{"formula": "GaAl2N3", "sg": "Cmc2_1, orthorhombic", "case": "wavelength: 213, thickness: 1000, diameter: 30, bias: 2, gap: G0W0, bands: semilocal", "xc": "AMSET (on r²SCAN's bands)", "mobility of electrons in the photodiode [cm²/(V s)]": 792.9, "mobility of holes in the photodiode [cm²/(V s)]": 75.7}